Q: What does PET-MAD-S 1.6 (machine-learned potential) give for monoclinic KLiNb2O6 [C2] (+0.8% isotropic strain within the (001) plane)?
A: The energy relative to the unstrained structure is 1.169 meV atom⁻¹ and the avg. in-plane stress (+ = tension) is 1.688 GPa.

Task: estimate the PET-OMAD-S+D3(BJ) (machine-learned potential) result for trigonal ordered Cd0.75Hg0.25Te [P3m1] (ε_biax = +1% in the (0001) plane, all other strains zero).
Answer: energy relative to the unstrained structure 2.061 meV atom⁻¹ and avg. in-plane stress (+ = tension) 0.972 GPa

Task: estimate the PBEsol result for B2 osmium monosilicide (shear strain of +3% between the [110] and [001] directions).
Answer: energy relative to the unstrained structure 2.849 meV atom⁻¹ and σ_shear 2.609 GPa

Task: estimate the LDA result for tetragonal barium titanium oxide [P4mm] (uniaxial strain ε = -1% along [100]).
Answer: energy relative to the unstrained structure 1.071 meV atom⁻¹ and uniaxial tensile stress (negative in compression) -2.710 GPa

Q: What does PBE give for monoclinic SnGe3SeTe3 [Cm] (-1% isotropic strain within the (001) plane)?
A: The energy relative to the unstrained structure is 1.707 meV atom⁻¹ and the avg. in-plane stress (+ = tension) is -0.934 GPa.

Q: What does rigid-ion Morse (force field) give for hexagonal Mg2ZnO3 [P-6m2] (+1% isotropic strain within the (0001) plane)?
A: The energy relative to the unstrained structure is 1.800 meV atom⁻¹ and the avg. in-plane stress (+ = tension) is 2.522 GPa.

Task: estimate the PBEsol result for monoclinic CdZnW2O8 [P2] (-1% isotropic strain within the (001) plane).
Answer: energy relative to the unstrained structure 1.703 meV atom⁻¹ and avg. in-plane stress (+ = tension) -2.087 GPa

Q: What does SevenNet-l3i5 (machine-learned potential) give for rhombohedral Y2ScInN4 [R3m] (-1.2% isotropic strain within the (0001) plane)?
A: The energy relative to the unstrained structure is 4.497 meV atom⁻¹ and the avg. in-plane stress (+ = tension) is -4.478 GPa.

Q: What does WC give for cubic beryllia [F-43m] (-0.8% isotropic strain within the (111) plane)?
A: The energy relative to the unstrained structure is 1.608 meV atom⁻¹ and the avg. in-plane stress (+ = tension) is -4.566 GPa.

Task: estimate the rigid-ion Morse (force field) result for rhombohedral zinc tin trioxide [R32] (ε_biax = -3.6% in the (0001) plane, all other strains zero).
Answer: energy relative to the unstrained structure 38.85 meV atom⁻¹ and avg. in-plane stress (+ = tension) -17.05 GPa

Q: What does PET-MAD-S 1.6 (machine-learned potential) give for rhombohedral ordered Ge0.7Si0.3 [R3m] (+1.5% isotropic strain within the (0001) plane)?
A: The energy relative to the unstrained structure is 4.707 meV atom⁻¹ and the avg. in-plane stress (+ = tension) is 2.252 GPa.

Q: What does PBE give for monoclinic Nb6AsP5 [C2] (uniaxial strain ε = +2% along [100])?
A: The energy relative to the unstrained structure is 6.717 meV atom⁻¹ and the uniaxial tensile stress (negative in compression) is 6.566 GPa.